Simulation summary

CrMoCN [P3m1]; DFT (LDA) (remark: doubtful: it includes the strain energy of another functional's geometry); heat of formation: -0.5 eV per atom